First-principles data

| Compound | Case | Method | Remark | Ionization potential [eV] |
|---|---|---|---|---|
| Ge₂Bi₃SbTe₈ | 2D sheet | PBE | - | 5.0 |
| MoW₂S₆ | 2D sheet | PBE | - | 5.8 |
| MoWS₄ | 2D sheet, +4% biaxial strain in its plane | r2SCAN | - | 5.8 |
| tin(II) selenide | 2D sheet | PBEsol | - | 4.2 |
| Sb2Se2Te | sheet, +0.75% biaxial strain in its plane | PBEsol | doubtful | 5.5 |
| NaSbBr₄ | 2D sheet | r2SCAN | - | 7.0 |
| AsSbSTe₂ | 2D sheet | PBEsol | doubtful | 5.8 |
| germanium(II) selenide | 2D sheet, -1% uniaxial strain in its plane, at right angles to a shortest lattice vector | PBE | - | 4.2 |
| Zn₃CdO₄ | 2D sheet | HSE06 | doubtful | 6.2 |
| HfSSe | 2D sheet | HSE06@PBE | - | 6.3 |
| Ge2SeTe | sheet | rev-vdW-DF2 | - | 4.5 |
| Bi₂ZnTe₄ | 2D sheet, +1.2% biaxial strain in its plane | HSE06@PBE | - | 5.3 |